Simulation summary

CaLaYAg [P4mm, no. 99]
functional: r2SCAN meta-GGA
lattice constant a: 3.617 Å
lattice constant c: 9.641 Å
density: 4.948 g/cm³
mean distance to the nearest neighbour: 3.253 Å
shortest distance between two atoms: 3.084 Å

La4Ti3O12 [R-3, no. 148], S(O) (4-fold site), 1 out of 24
functional: DFT-LDA
remark: doubtful: it includes the strain energy of another functional's geometry
substitution energy: 4.23 eV

Ba2GaAsP [Pmmn, no. 59], (100) surface, 8.6 Å slab
functional: HSE06 hybrid DFT
remark: doubtful: it includes the strain energy of another functional's geometry
surface energy: 0.27 J/m²

TiVAs [P4/nmm]
functional: r2SCAN+D3(BJ)+SOC
calculated band gap: 0.00 eV